DFT results

| Compound | Functional | Remark | Barrier height from the separately adsorbed reactants [eV] |
|---|---|---|---|
| reaction H2O* + I* → HI* + OH* on the Ni(111) surface | r2SCAN+rVV10//rev-vdW-DF2 | the same calculation in rev-vdW-DF2 missed its lab check | 1.91 |